PBEsol predicts that Cr2S3 in R-3 has a magnetic moment per atom of 0.00 μB/atom.
PBE predicts that BiMn2InO6 in R3 has a magnetic moment per atom of 0.80 μB/atom.
PBEsol gives Ba₂RuTaO₆ in P4/mmm, tetragonal (+3.6% biaxial strain in the (001) plane) a magnetic moment per atom of 0.12 μB/atom.
r2SCAN predicts that iron(II) selenate in Cmcm, orthorhombic (remark: not the ground state) has a magnetic moment per atom of 0.67 μB/atom.
PBE predicts that CuFeP in P-62m, hexagonal (at 2 GPa) has a magnetic moment per atom of 0.62 μB/atom.
LDA predicts that neodymium monosulfide in Fm-3m, cubic has a magnetic moment per atom of 1.89 μB/atom.
PBEsol gives MnGa₄ in Im-3m, cubic (+2.4% biaxial strain in the (001) plane) a magnetic moment per atom of 0.00 μB/atom.
rev-vdW-DF2 gives GeMo₂SnTe₆ in R3, rhombohedral a magnetic moment per atom of 0.41 μB/atom.
PBEsol gives V₂O₂Se in I4/mmm, tetragonal a magnetic moment per atom of 0.73 μB/atom.
PBEsol gives Nb₂TiVO₈ in Cm, monoclinic a magnetic moment per atom of 0.18 μB/atom.
r2SCAN gives PtFe₄ in I4/mmm, tetragonal a magnetic moment per atom of 2.36 μB/atom.
PBE predicts that Bi₂FeAlO₆ in R3, rhombohedral (+2.4% uniaxial strain along [1-100]) (remark: not the ground state) has a magnetic moment per atom of 0.50 μB/atom.